Simulation summary

We ran B2GP-PLYP-D3(BJ)//ωB97X-D3(BJ) on gaseous SnF4(C2H4) (name: (ethylene)tetrafluorotin) (remark: not checked against measurements) and found that its adiabatic electron affinity (anion is a weakly bound complex of fragments) is 2.23 eV and its VDE (anion optimizes to a loose complex of fragments) is 3.90 eV. We ran ωB97M-V/SMD//B3LYP-D4 on the aqueous reaction HOCl + GeH3(GeH3) → HCl + GeH3(OGeH3) (undissociated molecules at 1 mol/L in pure water, no explicit solvent) (remark: checked against only a few measurements) and found that its ΔG at 25 °C is -261.8 kJ/mol and its ΔrE (electronic) is -264.4 kJ/mol. We ran r²SCAN on PBEsol geometries on randomly placed Ni atoms on Cu sites in Cu in Fm-3m (5.8 per 100 lattice sites) and found that its density of states at the Fermi level is 0.31 states/(eV atom). We ran DFT (PBEsol) on the band of the C-C stretch of CH3 bonded to C (mixed with the C-C stretch of CH2 bonded to C and Si; one mode per cell) at the reacting site after the step Si-H* + Si(nPr)Cl3 → Si-Si(nPr)Cl2* + HCl on Si(100)-(2×1), with one H on each dimer atom (1.2 nm² cell) (remark: not checked against measurements; the product may have lower forms; rough, from few k-points) and found that its IR intensity per cell summed over both in-plane directions is 3.3 km/mol. We ran r²SCAN+rVV10 on Sc-doped polar orthorhombic Hf0.25Zr0.75O2 (Pca2₁) with Sc on 12.5% of cation sites and charge-compensating vacancies on 3.12% of O sites (stress-free, one quasi-random Zr21Hf7Sc4O62 cell, single domain, axis 1 the long one and 3 along the polarization as counted from fluorite) (remark: not checked against measurements) and found that its elastic constant C11 is 309 GPa, its elastic constant C22 is 391 GPa, its elastic constant C33 is 402 GPa, its elastic constant C23 is 134 GPa, its elastic constant C13 is 100 GPa and its elastic constant C12 is 142 GPa. When an O atom (bonded to 1 H at 0.97 Å and 2 In at 2.09 to 2.17 Å; bonded to the added H; 0.9 Å into the amorphous InGaZnO4 from the interface) at a Ga vacancy with added 3 H (charge 0; 3.0 Å into the amorphous InGaZnO4 from the interface) in a stack of amorphous SiO2 on amorphous InGaZnO4 is calculated with HSE06 ΔSCF (remark: atoms' shifts narrowly missed their lab check; one small model of the interface; includes a wider rearrangement of the stack; an unsure alignment; atoms move off their sites), the O 1s BE shift (reference: mean peak position inside the amorphous InGaZnO4, defect absent) is 1.15 eV. We ran transition-state theory on RPBE//r²SCAN+rVV10 on the etch step (*O)SiCl3 + HF(g) → *OH + SiCl3F(g) (HF breaking the last Si-O back bond; once the site has reacted with 2 HCl) on low-cristobalite SiO2(101) carrying 4.9 single silanol (≡Si–OH) sites per nm² (1.63 nm² cell) (remark: r2SCAN+rVV10 missed its lab check on barriers) and found that its log₁₀ of the barrier-crossing rate (s⁻¹ per free site) from the gas phase at 25 °C and 1 Torr is -21.4, its log₁₀ of the barrier-crossing rate (s⁻¹ per free site) from the gas phase at 250 °C and 1 Torr is -11.3, its log₁₀ of the barrier-crossing rate (s⁻¹ per free site) from the gas phase at 600 °C and 1 Torr is -5.8 and its log10 of the forward rate constant (s⁻¹) at 25 °C, starting from the adsorbed reactant is -13.6. When gaseous Ge(O)Me2 (name: dimethyloxogermanium) is calculated with binary-encounter-Bethe (BEB) theory on Hartree-Fock orbitals with an ωB97M-V threshold (remark: this method missed its lab check), the maximum total electron-impact ionization cross section is 10.4 Å². We ran r²SCAN ΔSCF on r²SCAN+rVV10 geometries on an O atom (bonded to H and C, and to La of the surface; accepting 2 H bonds from O, donating an H bond to O) of intact adsorbed iPrOH on hydroxylated (0001) surface of hexagonal La2O3 with 10.0 OH groups per nm² (coverage 0.83 per nm²) (remark: its lab check passed, but had no case like this; one of several forms of this termination; the surface is metastable, as it has a lower form; the substrate's O line converged slowly) and found that its O 1s core-level shift excluding final-state screening, relative to the same line of the substrate is 2.16 eV. We ran HSE06-D3(BJ)//r²SCAN+rVV10 on the reaction Y* + F* + HBr(g) → YBr* + HF(g) at a top Y atom (originally bonded to 8 F) on YF3(010) (1.66 nm² cell) (remark: not checked against measurements) and found that its ligand uptake energy (negative = exothermic) is -0.09 eV. When SiH2 adsorbed on CsCl-type RuSi(110), Ru/Si termination, Si precoverage 8.2 nm⁻² (0.97 nm² cell) is calculated with RPBE//rev-vdW-DF2 (remark: the same calculation in rev-vdW-DF2 missed its lab check on clean surfaces), the formation energy w.r.t. SiH4(g) + H2(g) is -0.60 eV and the shift in adsorption energy vs. the clean surface (positive if weaker) is -0.20 eV. We ran B3LYP-D4/C-PCM with no outer waters on [Ga(C6H19N4)(OH)(H2O)2]3+ (solvent: water) (octahedral, singlet, ligand bound by 3 amine N, protonated at amine N; ligand, in any protonation state: triethylenetetramine) and found that its highest harmonic vibrational frequency is 3807 cm⁻¹. We ran rev-vdW-DF2 on an ordered monolayer of the amine C10H6F17N (R-NH2 → RNH2*, R = 1H,1H,2H,2H-perfluorodecyl) on (111) face of bare palladium (2.54 molecules per nm², 1 per cell) (remark: this kind of calculation missed its lab check; r2SCAN+rVV10's magnetism here may be an artefact; such changes were mostly too negative) and found that its work function difference (coated minus uncoated) is -1.31 eV. We ran optB86b-vdW on r²SCAN geometries on Be impurity in Ta in Im-3m (remark: the same calculation in r2SCAN missed its lab check) and found that its activation energy for interstitial diffusion at equilibrium, referenced to the most stable site is 1.82 eV. When a Co atom occupying an Al lattice site in wurtzite AlN (charge -2, spin 1, about C1 symmetry, nucleus: Al with 4 N at 1.81 to 1.94 Å, 3.01 Å from the atom with the most spin) is calculated with DD-PBE0 on HSE06 geometries (remark: the isotropic part lacks core polarization), the ²⁷Al isotropic hyperfine coupling constant is 2.29 MHz and the axial part b of the aluminum-27 hyperfine interaction (A∥ = A_iso + 2b) is 0.81 MHz. When a Tc atom occupying a Ti lattice site in antiferrodistortive SrTiO3 (net spin 1 μB at charge +2 and 2 μB at charge +1) is calculated with DD-r²SCAN + one-dimensional multiphonon theory with HSE06 coupling (remark: depends on the cell's size; may include a distortion of the host itself; from an extrapolated curve; other routes probably dominate; such values missed their lab check badly, and real capture can be far faster), the σn (direct multiphonon, 300 K, q = +2) is 3.6e-19 cm².